DFT results

Task: estimate the DFT (r2SCAN) result for trigonal Be2MgN2 (P-3m1) (temperature: 300 K).
Answer: median MFP of heat-carrying phonons 39 nm, median phonon group velocity (heat-carrying modes) 6.9 km s⁻¹ and median relaxation time τ of the heat carriers 5.0 ps

Task: estimate the DFT (r2SCAN) result for monoclinic PtCu4O5 (P2/m) (temperature: 300 K).
Answer: median MFP of heat-carrying phonons 98 nm, median phonon group velocity (heat-carrying modes) 3.0 km s⁻¹ and median relaxation time τ of the heat carriers 31 ps

Task: estimate the r²SCAN+U result for monoclinic Fe2Ge3O8 (C2/m) (temperature: 600 K).
Answer: median MFP of heat-carrying phonons 33 nm, median phonon group velocity (heat-carrying modes) 3.9 km s⁻¹ and median relaxation time τ of the heat carriers 6.9 ps

Q: What does r²SCAN+rVV10 give for ScI3 (R-3) (at 300 K)?
A: The median MFP of heat-carrying phonons is 15 nm, the median phonon group velocity (heat-carrying modes) is 1.3 km s⁻¹ and the median relaxation time τ of the heat carriers is 11 ps.

Q: What does DFT (r2SCAN) give for rhombohedral Au3SbS3 (R3c) (temperature: 600 K)?
A: The median MFP of heat-carrying phonons is 11 nm, the median phonon group velocity (heat-carrying modes) is 1.1 km s⁻¹ and the median relaxation time τ of the heat carriers is 8.4 ps.

Q: What does DFT (r2SCAN) give for VPt (P4/mmm) (at 300 K)?
A: The median MFP of heat-carrying phonons is 31 nm, the median phonon group velocity (heat-carrying modes) is 2.6 km s⁻¹ and the median relaxation time τ of the heat carriers is 12 ps.

Q: What does DFT (r2SCAN) give for tetragonal CaSe2 (I4/mcm) (temperature: 300 K)?
A: The median MFP of heat-carrying phonons is 15 nm, the median phonon group velocity (heat-carrying modes) is 2.5 km s⁻¹ and the median relaxation time τ of the heat carriers is 5.9 ps.

Q: What does DFT (r2SCAN) give for SrMoN3 (P1) (at 300 K)?
A: The median MFP of heat-carrying phonons is 30 nm, the median phonon group velocity (heat-carrying modes) is 3.0 km s⁻¹ and the median relaxation time τ of the heat carriers is 9.2 ps.

Q: What does DFT (r2SCAN) give for orthorhombic sodium germanate (Cmc21) (temperature: 600 K)?
A: The median MFP of heat-carrying phonons is 10 nm, the median phonon group velocity (heat-carrying modes) is 2.9 km s⁻¹ and the median relaxation time τ of the heat carriers is 3.4 ps.

Task: estimate the r²SCAN+U result for monoclinic FeSrLiF6 (P21/c) (temperature: 300 K).
Answer: median MFP of heat-carrying phonons 14 nm, median phonon group velocity (heat-carrying modes) 2.8 km s⁻¹ and median relaxation time τ of the heat carriers 4.4 ps

Task: estimate the r²SCAN+U result for rhombohedral Co3NiMgO8 (R-3m) (temperature: 300 K).
Answer: median MFP of heat-carrying phonons 58 nm, median phonon group velocity (heat-carrying modes) 4.2 km s⁻¹ and median relaxation time τ of the heat carriers 13 ps

Task: estimate the r²SCAN+rVV10 result for triclinic InAu2SbSe4 (P1) (temperature: 300 K).
Answer: median MFP of heat-carrying phonons 11 nm, median phonon group velocity (heat-carrying modes) 1.3 km s⁻¹ and median relaxation time τ of the heat carriers 7.9 ps

Q: What does DFT (r2SCAN) give for orthorhombic Sn2CaSrO6 (Pmc21) (temperature: 300 K)?
A: The median MFP of heat-carrying phonons is 37 nm, the median phonon group velocity (heat-carrying modes) is 3.4 km s⁻¹ and the median relaxation time τ of the heat carriers is 9.6 ps.

Q: What does DFT (r2SCAN) give for FeSi4P4 (P1) (at 300 K)?
A: The median MFP of heat-carrying phonons is 150 nm, the median phonon group velocity (heat-carrying modes) is 4.6 km s⁻¹ and the median relaxation time τ of the heat carriers is 32 ps.

Task: estimate the DFT (r2SCAN) result for orthorhombic ZrCrAgS4 (Imma) (temperature: 600 K).
Answer: median MFP of heat-carrying phonons 8.9 nm, median phonon group velocity (heat-carrying modes) 2.2 km s⁻¹ and median relaxation time τ of the heat carriers 4.2 ps

Q: What does DFT (r2SCAN) give for wurtzite boron arsenide (temperature: 300 K)?
A: The median MFP of heat-carrying phonons is 1000 nm, the median phonon group velocity (heat-carrying modes) is 3.3 km s⁻¹ and the median relaxation time τ of the heat carriers is 240 ps.

Q: What does DFT (r2SCAN) give for ullmannite-type IrBiS (temperature: 300 K)?
A: The median MFP of heat-carrying phonons is 150 nm, the median phonon group velocity (heat-carrying modes) is 2.1 km s⁻¹ and the median relaxation time τ of the heat carriers is 62 ps.

Q: What does DFT (r2SCAN) give for orthorhombic GaLaCaO4 (Pnma) (temperature: 600 K)?
A: The median MFP of heat-carrying phonons is 24 nm, the median phonon group velocity (heat-carrying modes) is 2.8 km s⁻¹ and the median relaxation time τ of the heat carriers is 8.1 ps.

Task: estimate the r²SCAN+rVV10 result for orthorhombic InNaK2P2 (Ibam) (temperature: 300 K).
Answer: median MFP of heat-carrying phonons 23 nm, median phonon group velocity (heat-carrying modes) 2.2 km s⁻¹ and median relaxation time τ of the heat carriers 9.3 ps

Task: estimate the DFT (r2SCAN) result for delafossite RhCuO2 (temperature: 600 K).
Answer: median MFP of heat-carrying phonons 34 nm, median phonon group velocity (heat-carrying modes) 3.3 km s⁻¹ and median relaxation time τ of the heat carriers 9.4 ps

Task: estimate the DFT (r2SCAN) result for rhombohedral BeZn3S4 (R3m) (temperature: 600 K).
Answer: median MFP of heat-carrying phonons 63 nm, median phonon group velocity (heat-carrying modes) 2.9 km s⁻¹ and median relaxation time τ of the heat carriers 21 ps

Q: What does DFT (r2SCAN) give for tetragonal TaO5As (P4/n) (temperature: 600 K)?
A: The median MFP of heat-carrying phonons is 15 nm, the median phonon group velocity (heat-carrying modes) is 2.8 km s⁻¹ and the median relaxation time τ of the heat carriers is 5.2 ps.

Q: What does DFT (r2SCAN) give for Ba3Si4P6 (P21/m) (at 600 K)?
A: The median MFP of heat-carrying phonons is 3.5 nm, the median phonon group velocity (heat-carrying modes) is 2.3 km s⁻¹ and the median relaxation time τ of the heat carriers is 2.1 ps.

Task: estimate the DFT (r2SCAN) result for rhombohedral Sc7BCl12 (R3) (temperature: 600 K).
Answer: median MFP of heat-carrying phonons 14 nm, median phonon group velocity (heat-carrying modes) 2.6 km s⁻¹ and median relaxation time τ of the heat carriers 5.0 ps